Computed values

Calculations on the (112) surface of WMo7N12 (Cm) with r2SCAN yield a surface formation energy of 2.5 J/m^2.
With r2SCAN, we obtain for the (01-11) facet of Li2SrO2 (No. 164) a surface formation energy of 0.5 J/m^2.